DFT results

r²SCAN gives an ordered substitutional alloy with C occupying 1/16 of the Si sites in Si (Fd3̄m) (cell formula Si₁₅C, SG F4̄3m, charge 0, tensile axis [111], other σij = 0) (remark: the structure may change to another form before the highest stress) a transverse strain (perpendicular to the load and to [1-10], at 20% tensile strain) of -1.8 %, a transverse strain (perpendicular to the load and to [1-10], at 22.5% tensile strain) of -1.9 % and a transverse strain (perpendicular to the load and to [1-10], at 25% tensile strain) of -2.0 %.